Calculated properties

HSE06 on r2SCAN+rVV10 geometries run on free-standing (101) slab of polar orthorhombic (Pca21) Hf₀.₅Zr₀.₅O₂ with 8 cation layers, polarization along the c axis, alternating Hf/Zr layers, coverage of 1 HF per 37 Å² on each surface (remark: not checked against measurements; it may have no barrier to the lower form; sensitive to the arrangement of H; only metastable; the k-mesh can miss a band edge) finished: ionisation energy (polarization's positive face) = 6.63 eV, ionisation energy (polarization's negative face) = 9.01 eV, electron affinity (polarization's positive face) = 2.20 eV, electron affinity (polarization's negative face) = 4.58 eV, calculated band gap (counting any surface states) = 4.4 eV
HSE06 hybrid DFT run on O-vacancy defect near the interface between HfO₂ and Si(001), 6.5 Å into the amorphous HfO2 from interface 1, the upper (001) face of Si against HfO2, total charge +2, reaction: H in the O vacancy + H on a nearby anion → the vacancy + H2 (remark: one path at one site in one model; the H2 is bound to the site; a doubtful saddle; no saddle lies above both ends; not checked against measurements) finished: forward barrier = 1.10 eV
HSE06+D3(BJ) run on sulfur vacancy with an added chlorine atom near the interface of amorphous HfO₂ deposited on monolayer WS₂, d = 1.5 Å from interface 1 into ML WS₂ (remark: one site in one model; includes a wider rearrangement of the stack; its depth differs with its charge; not checked against measurements) finished: binding energy (positive if bound) relative to a free Cl atom (charge -1 before and after) = 3.51 eV, binding energy (positive if bound) relative to a free Cl atom (charge -2 before and after) = 4.14 eV, binding energy (positive if bound) relative to a free Cl atom (Fermi level at the CBM of monolayer WS2) = 4.06 eV
HISS run on zinc blende InP, Ru atom occupying an In lattice site, overall spin moment 1 μB when the defect charge is 0, 2 μB when it is -1 (remark: from an extrapolated curve; such barriers missed their lab check, and real ones can be far lower) finished: classical capture barrier from the configuration-coordinate curves (electron capture at charge 0) = 0.04 eV, classical capture barrier from the configuration-coordinate curves (hole capture at charge -1) = 1.25 eV
r2SCAN+rVV10 run on wurtzite-type Zn₀.₆₇Mg₀.₃₃O(0001) capacitor with Ti-terminated TiC(111) electrodes at zero bias, 8 cation layers thick, ordered alloy with zigzag minority-cation chains, rock-salt TiC strained to match the film, single domain (remark: this method missed its lab check; the electrode is strained by up to 6.1%; an interface reacted; carriers spilled into the film in r2SCAN+rVV10, so barriers and fields reflect a pinned band edge, not the interface; includes any change in the interface's bonding) finished: change in the electron barrier on polarization switching (pointing away from the electrode minus toward it) = -1.26 eV, effective screening length = -0.063 Å
HSE06-D3(BJ)//r2SCAN+rVV10 run on α-cristobalite SiO₂(101) with single silanols (one OH per surface Si) at 4.9 per nm², reaction O-VOCl2* + H → O-VOCl* + HCl (ligand's removal by a hydrogen atom; following O-H* + VOCl3 → O-VOCl2* + HCl; the grafted V is bonded to one O of the surface), 1.63 nm² simulation cell (remark: not checked against measurements) finished: activation barrier (from the adsorbed state) = 0.09 eV, transition-state energy (relative to the separated reactants) = 0.08 eV, reverse barrier (from the adsorbed products) = 2.29 eV, overall barrier (largest rise from any state to a later one, desorption included) = 0.34 eV
r2SCAN meta-GGA run on amorphous ternary oxide containing indium and zinc in a mole ratio of 1 to 1, O atom (bonded to 2 In and 2 Zn; 3.43 Å from the defect) at interstitial H (charge -1; as H on metal; nearest metals Zn at 1.7 Å, Zn at 1.7 Å, Zn at 2.1 Å, In at 3.4 Å and Zn at 3.5 Å) (remark: not checked against measurements; a learned potential made the glass; usually not the lowest form at this charge; includes a lasting rearrangement of the glass; without the cell's charged background, about 0.2 eV higher per unit of positive charge; with the core hole its sign may differ) finished: initial-state O 1s binding-energy shift (relative to its element's mean in the defect-free film) = -0.08 eV, initial-state O 1s binding-energy shift (relative to the same atom without the defect) = 0.01 eV
RPBE//rev-vdW-DF2 run on reaction Mo(PhEt)2* → Mo(PhEt)* + PhEt* on Mo(321) precovered with 9.0 NH per nm², 1.67 nm² cell, PhEt: ethylbenzene (remark: the saddle has no imaginary mode on a rigid slab; the layer rearranges into a higher form than its reference, and a lower one may exist; the search may have missed a lower arrangement of the layer; getting through the layer probably has a higher barrier; the reactant is unbound in this method, so this means little) finished: activation barrier from the adsorbed reactant = 2.41 eV
rev-vdW-DF2 run on N(CH₃)₂-precovered (3.6 nm⁻²), Al-terminated Al₃Ta(110) with adsorbed CH₃, periodic surface cell of 1.4 square nanometres finished: shortest bond from adsorbate C to surface Al = 2.04 Å, C-H bond length within the adsorbate = 1.10 Å
r2SCAN meta-GGA run on Sn at the (10-13)[1-210] symmetric tilt grain boundary in hcp Ru, one solute atom per 0.67 nm² (remark: not checked against measurements; the host has moments that may be an artifact) finished: free-surface segregation energy from a substitutional site in bulk Ru (negative if bound) (solute at its most stable site on either fracture surface) = -2.91 eV
HSE06 ΔSCF on r2SCAN geometries run on cubic ZnS, Al-vacancy pair (Al_Zn–V_S), charge -1, atom: Al with 3 S at 2.32 to 2.43 Å and 1 Zn at 2.49 Å, part of the defect (remark: such values missed their lab check, which had only other elements) finished: core-level Al 2p binding-energy shift (relative to Al on Zn's site at charge +1) = -1.84 eV
r2SCAN (VASP) run on Au (space group Fm-3m, cubic), gallium on a gold site at a coherent twin boundary (CTB) on (111), bulk site taken as the zero of energy (remark: not checked against measurements) finished: site energy (0.0 Å from the fault's middle, in hexagonal stacking) = -0.023 eV, site energy (2.4 Å from the fault's middle, in cubic stacking) = -0.013 eV, site energy (4.8 Å from the fault's middle, in cubic stacking) = -0.003 eV